According to r2SCAN+rVV10, the reaction Ge-Se + HCl → Ge-Cl + H-Se of one molecule with one Ge-Se bond in GeSe2 glass (at one 2.4 Å bond picked for a low product, with the attacked Ge bonded to 4 Se, and the leaving Se to 2 Ge at an angle of 79° to the bond, in the product) (remark: a learned potential made the glass) has a d(Ge–Se) between the attacked and leaving atoms of 4.57 Å, a distance from the molecule-derived Cl to the attacked Ge site of 2.17 Å, an internuclear distance r from the transferred H to the Cl of the attacking molecule of 3.14 Å and a Se···H distance (leaving atom to transferred atom) of 1.48 Å.